Q: What does DD-PBE0 on HSE06 geometries give for Osᵢ in Si-I (charge -1, spin 1/2, about D2d symmetry, nucleus: Si with 4 Si at 2.30 to 2.39 Å and 1 Os at 2.46 Å, 2.46 Å from the atom with the most spin, mean of 4 alike) (remark: the isotropic part lacks core polarization)?
A: The isotropic hyperfine interaction with the ²⁹Si nucleus is -8.87 MHz and the axial spin-dipolar term b of the ²⁹Si A-tensor (A∥ = a_iso + 2b) is -9.48 MHz.